Computed values

We ran HSE06 on Sr2AlNbO6 in Fm-3m (-1.5% biaxial strain in the (001) plane) (remark: doubtful) and found that its m_h* (harmonic average over directions) is 1.118 m_e.

When NiAg3 in P63/mmc is calculated with HSE06, the DOS within ~0.2 eV of E_F is 0.286 states/eV per atom.

We ran PET-OMat-S (machine-learned potential) on La5P4S in Immm and found that its modulus of rigidity (Hill average) is 41.35 GPa, its E_VRH is 104.0 GPa, its polycrystalline Poisson's ratio ν (Hill average) is 0.258, its longitudinal acoustic velocity (polycrystalline average) is 4.944 km s⁻¹, its shear sound speed (polycrystalline) is 2.823 km s⁻¹ and its Debye characteristic temperature from elastic data is 310.5 K.

When GaAg2AuLa4 in R-3m is calculated with SevenNet-l3i5 (machine-learned potential), the modulus of rigidity (Hill average) is 13.73 GPa, the E_VRH is 37.85 GPa, the elastic stiffness constant C11 is 71.87 GPa, the elastic stiffness constant C12 is 42.73 GPa, the elastic stiffness constant C13 is 40.32 GPa and the elastic stiffness constant C33 is 75.99 GPa.

We ran SevenNet-l3i5 (machine-learned potential) on Hf2TeSe in P-6m2 and found that its V/N is 21.3 Å^3/atom.

When Ca2LuAu7P3 in I-4m2 is calculated with PBEsol (remark: without LO-TO splitting), the top zone-centre optical mode is 337 cm^-1.

We ran SCAN on Ge7C in P-43m and found that its theoretical energy gap is 0.00 eV.

When TiCo3Al5 in Imm2 is calculated with OFR2, the DOS within ~0.2 eV of E_F is 0.564 states/eV per atom.

When MoSnSe4 in I41md is calculated with PBEsol+DMFT, the highest long-lived on-site d-electron moment in the paramagnetic (PM) phase is 0.625 Bohr magnetons, the maximum equal-time d-shell moment is 1.893 Bohr magnetons and the quasiparticle mass enhancement is 1.373.

We ran PBEsol on NiSrSO6 in P312 and found that its bulk modulus B is 128 GPa.

When Ag2GeO3 in Imm2 is calculated with r2SCAN+D3(BJ)-ATM (remark: doubtful: it includes the strain energy of another functional's geometry), the E_f is -0.90 eV per atom.

We ran SevenNet-l3i5 (machine-learned potential) on ZrTiO4 in P2/c (-3% biaxial strain in the (010) plane, other dimensions held) and found that its strain energy per atom is 32.76 meV/atom and its mean in-plane stress (negative in compression) is -16.77 GPa.

When PbSn2HgTe4 in Imma (Imma order with 46% unlike pairs) is calculated with r2SCAN, the V/N is 31.9 Å^3/atom.

We ran MACE-MPA-0 (machine-learned potential) on Ga7NP3As3 in R3m (4.5 GPa) and found that its V/N is 19.7 Å^3/atom.

We ran LDA on Ag4Mo in I4/m (in the MoPd4 lattice) and found that its theoretical energy gap is 0.00 eV.

When ZnHgMg2Se4 in R3m is calculated with r2SCAN, the V/N is 26.1 Å^3/atom.

When Ra2SH2 in I4/mmm is calculated with LAK (remark: doubtful), the m_h* (harmonic average over directions) is 1.985 m_e.

When AlInAuCuTe4 in I-4 (ε_biax = -0.8% in the (110) plane) is calculated with HISS, the theoretical energy gap is 1.16 eV.

We ran PET-OMAD-S+D3(BJ) (machine-learned potential) on gallium monosulfide in P-3m1 and found that its elastic stiffness constant C44 is 18.19 GPa and its polycrystalline Poisson's ratio ν (Hill average) is 0.240.

We ran r2SCAN+rVV10 on a freestanding sheet of Re2S2SeTe (in the W2S2SeTe lattice) and found that its theoretical energy gap is 0.00 eV.

When molybdenum mononitride in Pnma is calculated with RPA@r2SCAN, the E − E(P63/mmc) is -22.42 meV/atom.

When AlCo3Ag3 in R3m (ferromagnetic) is calculated with AM05 (remark: doubtful: it includes the strain energy of another functional's geometry), the E_f is 0.23 eV per atom.

When MnTa5 in Cmmm is calculated with PBEsol, the V/N is 16.4 Å^3/atom.

We ran HSE06 on rubidium thioarsenate in I-43m and found that its V/N is 32.6 Å^3/atom.